Simulation summary

OFR2 predicts that neutral antisite In on the Hf sublattice (InHf) (6-fold site) in Hf4InN3 [P63/mmc, #194] (48-atom cell, from the pure elements) (remark: doubtful: it includes the strain energy of another functional's geometry) has a defect formation enthalpy ΔHf of 5.30 eV. HSEsol gives the (100) facet of AgCo2NiF8 [Cmmm, #65] (9.9 Å film) (remark: not the ground state) a maximum local spin moment of 2.932 μ_B. PBEsol gives W substituting for Ti in NiAs-type TiSe [P63/mmc] (1 in 18) a D(E) averaged from about 0.4 eV below to about 0.4 eV above EF of 0.621 states/eV per atom. r2SCAN gives a neutral vacant F site (VF) in CuSbF6 [Fm-3m, #225] (32-atom cell, from the pure elements) a defect formation enthalpy ΔHf of 2.53 eV. r²SCAN+D4 gives a sheet of Te2Se [R3m] (4 layers) (remark: doubtful) an electron work function of 5.85 eV. AM05 gives the (110) facet of Ba2Hf3O8 [C2/m, #12] (11.4 Å film) an EA of 0.79 eV. r2SCAN gives the (001) facet of LaGa3 [C2/m, #12] (13.9 Å film) an electron work function of 3.89 eV. OFR2 gives neutral interstitial Li (Li_{i}) in MgPb6S7 [P-1, #2] (28-atom cell) a theoretical widest DOS gap near the Fermi level EF of 0.853 eV and a theoretical gap between the highest occupied and lowest unoccupied levels of 0.000 eV. HSEsol predicts that a neutral vacant Zr site (VZr) in Y3ZrO [Pm-3m, #221] (40-atom cell) has a D(E) averaged from about 0.4 eV below to about 0.4 eV above EF of 0.972 states/eV per atom. PBEsol predicts that IrZn2Ge [P63/mmc] has a minimum optical phonon frequency ω_min at the Γ point (imaginary modes negative) of 59.30 1/cm. PET-OMat-S (machine-learned potential) gives neutral interstitial H (H_{i}) in Nb5Cr [Cmmm, #65] (24-atom cell, Cr-rich) a defect formation enthalpy ΔHf of -0.37 eV. PET-OMat-S (machine-learned potential) predicts that BaGaGeSb3 [P21/m, #11] has a volume of 31.8 Å³/atom. PBEsol gives Rh4Cu2B3 [Amm2, #38] a D(E) averaged from about 0.4 eV below to about 0.4 eV above EF of 0.318 states/eV per atom. MS-PBEl gives neutral antisite Ta on the Al sublattice (TaAl) in Ta5AlSi2 [I4/mcm, #140] (32-atom cell, from the pure elements) (remark: doubtful: it includes the strain energy of another functional's geometry) a defect formation enthalpy ΔHf of 2.52 eV. HSE06 predicts that the (010) facet of BeCuGaSe3 [Cm, #8] (3.8 Å film) has a theoretical direct band gap of 2.759 eV. PBEsol predicts that a Sn-for-Ga substitution (SnGa) in RuPdGaAl [F-43m, #216] (1 in 8) has a D(E) averaged from about 0.4 eV below to about 0.4 eV above EF of 0.406 states/eV per atom.